DFT results

Crystal & Symmetry & System & experiment & Theory & Result \\
\hline
In$_{2}$Se$_{5}$ & Cc & - & - & MACE-MPA-0+D3(BJ) (machine-learned potential) & lowest Γ-point phonon frequency excluding acoustic modes (imaginary reported as negative) 23.78 1/cm \\
FeRh$_{2}$In & P4/mmm & P4/mmm order with 33% unlike pairs & - & PET-OMat-S (machine-learned potential) & configurational energy (Fm$\bar{3}$m ordering taken as zero) -11.23 meV per atom \\
Mg$_{2}$Y$_{2}$Rh$_{4}$SnSi$_{3}$ & P$\bar{1}$ & P-1 order with 42% unlike pairs & - & MACE-MPA-0 (machine-learned potential) & cell volume per atom 17.8 Å^3/atom \\
Li$_{4}$UO$_{5}$ & I4/m & - & formation enthalpy -2639.4 kJ/mol, or -2.7356 eV/atom (298.15 K, solution calorimetry) & r2SCAN+D4 & heat of formation -2.74 eV/atom \\